PBE gives Ag1 Hf2 (I4/mmm) (remark: without LO-TO splitting) a highest zone-center phonon of 156 cm⁻¹.

EAM (force field) predicts that omega-tantalum metal (remark: without LO-TO splitting) has a highest zone-center phonon of 144 cm⁻¹.

PBEsol gives Cs1 I6 K1 Pb2 (P4/mmm) (remark: without LO-TO splitting) a highest zone-center phonon of 120 cm⁻¹.

PBEsol gives CuPt-ordered InGaSb2 ((0001) biaxial strain, ε = +0.75%) (remark: without LO-TO splitting) a highest zone-center phonon of 203 cm⁻¹.

vdW-DF-C09 gives Hf2 Ni1 (Fm-3m) (remark: without LO-TO splitting) a highest zone-center phonon of 190 cm⁻¹.

r2SCAN predicts that Al2 Co1 (P-3m1) (remark: without LO-TO splitting) has a highest zone-center phonon of 358 cm⁻¹.

CHGNet 0.3.0 (machine-learned potential) gives Ge1 Si7 (R3) (remark: without LO-TO splitting) a highest zone-center phonon of 355 cm⁻¹.

r2SCAN predicts that K2 Ni1 O2 (I4/mmm) ((001) biaxial strain, ε = -3%) (remark: without LO-TO splitting) has a highest zone-center phonon of 834 cm⁻¹.